Computed values

With PBEsol on HSE06 geometries, we obtain for the complex formed by a Be interstitial and Mn replacing Ga (Beᵢ–Mn(Ga)) in GaN (gallium mononitride) (charge +1, spin 5/2, about Cs symmetry, nucleus: Ga with 4 N at 1.91 to 2.00 Å and 1 Be at 2.61 Å, 3.49 Å from the atom with the most spin, mean of 2 alike) (remark: the isotropic part lacks core polarization) an isotropic ⁶⁹Ga hyperfine coupling a of 9.64 MHz and an axial ⁶⁹Ga hyperfine coupling b (A∥ = a + 2b) of 0.70 MHz.